Within LDA, CaMoS2Cl (I-4m2) (+1.5% uniaxial strain along [100]) is found to have a density of states within about 0.2 eV of the Fermi level of 0.582 states/eV per atom and a uniaxial stress, positive in tension of 1.066 GPa.
Within LDA, InBN2 (#187) (remark: doubtful: the cell is unstable against strain in DFT) is found to have an elastic constant C11 of -2346 GPa, an elastic constant C12 of 2980 GPa, an elastic constant C13 of 83.27 GPa, an elastic constant C33 of 44.80 GPa and an elastic constant C44 of 44.37 GPa.
Cs2LiBiBr6 (#225) (+1% uniaxial strain along [111], other dimensions held) was studied in PBEsol (remark: doubtful), where its mean electron effective mass equals 0.48 m_e.
TaNb3Si3Ge (#6) (+2.4% uniaxial strain along [001], other dimensions held) was studied in PET-MAD-S 1.6 (machine-learned potential) (remark: doubtful: it relaxed to a cell whose proportions differ from the given one's by over 8%), where its energy relative to the unstrained cell equals 7.617 meV/atom and its uniaxial stress, positive in tension equals 6.283 GPa.
Within MACE-MPA-0 (machine-learned potential), Mg7Hf (Fm-3m) is found to have a bulk modulus of 43 GPa.
Within PBE+D3(BJ), ordered GaSe0.75S0.25 (#156) (-3.6% biaxial strain in the (0001) plane) is found to have a lowest optical phonon at the zone centre (negative if imaginary) of 21.05 cm⁻¹.
Within LDA, CdMnS2 (Cm) (+2.4% uniaxial strain along [100], other dimensions held) is found to have a largest spin moment on one atom of 4.456 μB, an energy relative to the unstrained cell of 3.523 meV/atom and a uniaxial stress, positive in tension of 2.167 GPa.
Al3As2Sb (P3m1) (+1.5% uniaxial strain along [1-100]) was studied in SevenNet-l3i5 (machine-learned potential), where its volume equals 25.9 Å³/atom.
LuNbO4 (#141) (on the lattice of DyNbO4) was studied in PBEsol, where its mean distance to the nearest neighbour equals 1.918 Å and its mean distance from the Lu site to its 8 nearest neighbours equals 2.393 Å.
Sn2Ge2SSe3 (#6) (+1.8% shear strain between [010] and [001]) was studied in LDA, where its calculated smallest direct gap equals 0.844 eV.
KClF2 (#166) was studied in PBEsol+D3, where its volume equals 17.2 Å³/atom.
CdGeAs2 (#39) was studied in r2SCAN (remark: doubtful: it includes the strain energy of another functional's geometry), where its energy relative to the I-42d order equals 35.21 meV/atom.
Au2BiAsO8 (C2) was studied in PBE, where its calculated band gap equals 1.10 eV.
HfTi2 (C2/m) (+1.2% uniaxial strain along [001]) was studied in PBE, where its density of states within about 0.2 eV of the Fermi level equals 1.100 states/eV per atom, its energy relative to the unstrained cell equals 0.911 meV/atom and its uniaxial stress, positive in tension equals 1.372 GPa.
Within PBEsol, GaVO4 (Cmmm) is found to have a mean electron effective mass of 0.70 m_e.
Within PBEsol, zuktamrurite (FeP2) is found to have a calculated smallest direct gap of 0.681 eV.
Within PBEsol, Fe5Ni (#12) (-1.2% uniaxial strain along [010]) is found to have a density of states within about 0.2 eV of the Fermi level of 1.080 states/eV per atom, a spin polarisation near the Fermi level of -31.95 %, a largest spin moment on one atom of 2.472 μB, an energy relative to the unstrained cell of 0.384 meV/atom and a uniaxial stress, positive in tension of -0.796 GPa.
Ta3Nb3Ru2C4 (#164) (+2% uniaxial strain along [1-100]) was studied in PBE, where its volume equals 13.2 Å³/atom.
ScYAl2O6 (#121) was studied in PBE, where its mean electron effective mass equals 1.07 m_e.
Within PBEsol, Mo2N (#166) (-2.25% biaxial strain in the (0001) plane) is found to have a density of states within about 0.2 eV of the Fermi level of 0.555 states/eV per atom and a mean Fermi velocity of 4.148 10⁵ m/s.
Within PBE, Ag5CuSn2 (Pm) (-1.2% uniaxial strain along [001]) is found to have a density of states within about 0.2 eV of the Fermi level of 0.280 states/eV per atom, an energy relative to the unstrained cell of 0.605 meV/atom and a uniaxial stress, positive in tension of -0.887 GPa.
Cs2NaAlCl6 (#225) (-2% biaxial strain in the (001) plane) was studied in GLLB-SC (remark: doubtful), where its hole mass (harmonic mean over directions) equals 1.800 m_e.
ZrTi2N3 (#71) (-2% uniaxial strain along [010]) was studied in PET-MAD-S 1.6 (machine-learned potential), where its volume equals 10.3 Å³/atom.
Within PBE+D3(BJ), SrPbSiGeO6 (#47) (+1.5% biaxial strain in the (001) plane) is found to have a volume of 11.2 Å³/atom.
Within PBEsol, Ba2SrTi3O9 (#65) is found to have a lattice constant a of 5.582 Å, a lattice constant b of 16.72 Å, a lattice constant c of 3.943 Å, a density of 5.864 g/cm³, a mean distance to the nearest neighbour of 2.128 Å and a shortest distance from Sr to its first shell of neighbours of 2.732 Å.
TiMo3N2 (#44) was studied in AM05, where its volume equals 11.7 Å³/atom.
CsKClI (#160) was studied in WC, where its mean electron effective mass equals 0.39 m_e.
Within PBE+D3(BJ), Mo3SnS8 (#44) is found to have a density of states within about 0.4 eV of the Fermi level of 0.219 states/eV per atom.
Within GFN1-xTB (tight binding), ordered AlP0.5As0.5 (#115) (+3% shear strain between [100] and [001]) is found to have an energy relative to the unstrained cell of 2.619 meV/atom and a shear stress of 1.300 GPa.
tetragonal PbO was studied in rev-vdW-DF2, where its density equals 9.045 g/cm³, its mean distance to the nearest neighbour equals 2.341 Å, its lattice constant a equals 4.033 Å, its lattice constant c equals 5.039 Å and its shortest distance from Pb to another atom equals 2.341 Å. In the lab, PbO (P4/nmm) shows a density of 9.334 g/cm³ (litharge, 300 K, X-ray cell volume) and a = 3.99 Å (red, tetragonal, X-ray diffraction).
Within PBE+U, CsFeTlF6 (#74) is found to have a volume of 19.3 Å³/atom.
Within vdW-DF2, Pb2NiN2 (#139) (at 4 GPa) is found to have a density of states within about 0.2 eV of the Fermi level of 0.617 states/eV per atom.